Within PBEsol, MgS in P3m1 is found to have a calculated energy gap of 3.3 eV. Within PBEsol+DMFT, D03 Fe3Ge (+2% biaxial strain in (110), no Poisson relaxation) is found to have a maximum PM-phase persistent d-shell moment of 2.374 Bohr magnetons and a maximum instantaneous local moment of a d shell of 2.624 Bohr magnetons. titanium tin platinum selenide (TiSn2Pt2Se10) in P3m1, No. 156 (uniaxial strain ε = +2.4% along [1-100]) was studied in r2SCAN+rVV10, where its strain energy Es equals 4.473 meV/atom and its uniaxial stress (tension positive) equals 2.615 GPa. Within r2SCAN, barium strontium molybdenum oxide (Ba2SrMoO6) in Fm-3m, No. 225 is found to have an enthalpy of formation of -2.9 eV per atom.